Computed values

- CdO (cadmium(II) oxide) (Fm-3m), fixed CaO cell: PBEsol bulk modulus 119 GPa [lab value: unstrained CdO (Fm-3m): bulk modulus = 140 GPa]
- C14H12O8S4 (P-1), +3.6% uniaxial deformation along [100]: r2SCAN average electron effective mass 3.61 m_0
- HfTe (I41md): LDA volume per atom 22.4 Å³/atom
- Sc3CoZn2 (P4/mmm): PBEsol cell parameter a 3.192 Å, lattice constant c 9.922 Å, ρ_calc 5.332 g/cc, mean nearest-neighbour distance 2.770 Å
- Zn3Al2S5Se (R3): SevenNet-l3i5 (machine-learned potential) formation energy from the elements -0.91 eV atom⁻¹
- C8H8Br4 (P21/c), +0.75% isotropic strain within the (001) plane: HSE06+D3 average electron effective mass 2.18 m_0
- Pb4SSe2Te (Imma), Imma order with 46% unlike pairs: LAK (remark: doubtful: it includes the strain energy of another functional's geometry) formation energy from the elements -0.63 eV atom⁻¹
- Ti2Nb2WRu3 (P4mm): rMS-RPBEl volume per atom 15.5 Å³/atom